Simulation summary

According to HSE12s, Sn4S6TeSe [Cm] (remark: doubtful: it includes the strain energy of another functional's geometry) has an alloy formation enthalpy from the C2/m parent compounds Sn2S3Se and Sn2S3Te of 3.404 meV/atom.